Relaxed structures from a DFT study of La on Sc's site in ScAl7N8 (Cm)

They can include metastable forms and reference structures, such as a clean host or a free molecule. Learned potentials proposed many of the starting structures, and made any amorphous part.

A periodic cell (Al28LaN32Sc3, charge +2), relaxed in HSE06:
64
Lattice="-5.0116 6.3218 5.4805 5.0116 6.3218 -5.4805 -5.0257 6.3218 -5.484" pbc="T T T"
Al 0.012 11.032 -8.182
N -0.65 9.472 -7.398
Al -2.524 9.483 -7.304
Al -2.445 12.643 -7.3
N -0.531 12.643 -7.311
Al -2.523 15.803 -7.303
N 2.053 6.321 -5.476
N -3.054 9.469 -5.452
Sc 0.001 9.473 -5.501
N 2.052 9.486 -5.469
Sc -5.027 12.643 -5.479
N -2.964 12.643 -5.48
N -3.054 15.817 -5.452
N -2.663 6.322 -5.447
Al 0.07 6.321 -5.431
Al -5.006 9.521 -5.43
Al -5.005 15.766 -5.43
N -0.549 7.81 -4.481
Al 2.536 7.943 -4.498
Al -2.412 7.979 -4.46
N -5.625 10.998 -4.489
Al -2.489 11.08 -4.547
N -0.603 11.14 -4.531
Al -2.489 14.206 -4.547
N -5.625 14.289 -4.489
N -5.626 8.057 -4.443
N -5.626 17.23 -4.444
Al 0.049 10.984 -2.825
N -3.084 4.723 -2.707
N 1.928 4.749 -2.699
Al 0.034 4.772 -2.699
Al -4.999 7.932 -2.701
N -3.084 7.919 -2.707
Al 0.034 7.87 -2.699
N 1.928 7.894 -2.699
Al -4.996 11.015 -2.748
N -3.104 11.021 -2.74
Al -4.996 14.272 -2.749
N -3.104 14.266 -2.74
N -0.759 12.644 -2.286
N -0.64 6.321 -1.917
N -5.66 9.493 -1.917
Al -7.346 12.643 -1.913
Al -2.68 12.643 -1.897
N -0.526 3.144 -1.809
Al -2.447 3.156 -1.806
Al -2.52 6.321 -1.824
Al -2.446 9.487 -1.807
N -0.525 9.498 -1.809
N -5.468 12.643 -1.811
Al -4.993 6.322 0.007
N -3.053 6.321 0.025
Sc -5.01 9.492 -0.02
N -2.958 9.479 0.011
Al -2.471 4.737 0.934
N -5.615 7.825 0.949
Al -2.472 7.906 0.934
Al -7.425 10.987 1.02
Al -2.476 11.022 0.982
N -5.561 11.155 1
Al -4.962 7.981 2.655
N -3.08 4.773 2.781
N -3.08 7.87 2.781
La -4.982 6.322 5.309

A periodic cell (Al28LaN32Sc3, charge +2), relaxed in DD-RSH-CAM:
64
Lattice="-5.0116 6.3218 5.4805 5.0116 6.3218 -5.4805 -5.0257 6.3218 -5.484" pbc="T T T"
Al 0.01 11.03 -8.183
N -0.65 9.472 -7.398
Al -2.523 9.485 -7.305
Al -2.445 12.643 -7.298
N -0.533 12.643 -7.312
Al -2.523 15.801 -7.305
N 2.058 6.321 -5.473
N -3.053 9.469 -5.452
Sc 0.004 9.473 -5.501
N 2.055 9.489 -5.471
Sc -5.027 12.643 -5.481
N -2.962 12.643 -5.477
N -3.053 15.817 -5.452
N -2.663 6.322 -5.449
Al 0.073 6.322 -5.428
Al -5.006 9.521 -5.427
Al -5.006 15.765 -5.427
N -0.551 7.81 -4.482
Al 2.535 7.95 -4.497
Al -2.408 7.983 -4.456
N -5.624 10.998 -4.488
Al -2.485 11.081 -4.547
N -0.601 11.141 -4.53
Al -2.485 14.206 -4.547
N -5.624 14.289 -4.488
N -5.629 8.059 -4.443
N -5.629 17.227 -4.443
Al 0.049 10.983 -2.828
N -3.085 4.722 -2.708
Al 0.033 4.773 -2.703
N 1.926 4.751 -2.699
Al -5.002 7.935 -2.702
N -3.085 7.921 -2.708
Al 0.033 7.869 -2.703
N 1.926 7.892 -2.699
Al -4.997 11.014 -2.748
N -3.107 11.024 -2.742
Al -4.997 14.273 -2.748
N -3.107 14.263 -2.742
N -0.761 12.643 -2.279
N -0.641 6.321 -1.921
N -5.661 9.493 -1.918
Al -7.347 12.643 -1.923
Al -2.688 12.643 -1.895
N -0.526 3.144 -1.809
Al -2.446 3.154 -1.807
Al -2.521 6.321 -1.827
Al -2.446 9.489 -1.807
N -0.526 9.499 -1.809
N -5.473 12.643 -1.81
Al -4.993 6.322 0.008
N -3.051 6.321 0.023
Sc -5.007 9.492 -0.02
N -2.957 9.476 0.01
Al -2.468 4.737 0.933
Al -2.468 7.906 0.932
N -5.613 7.824 0.951
Al -7.42 10.982 1.024
Al -2.477 11.015 0.984
N -5.563 11.155 0.999
Al -4.962 7.982 2.653
N -3.081 4.771 2.78
N -3.081 7.872 2.78
La -4.981 6.322 5.318
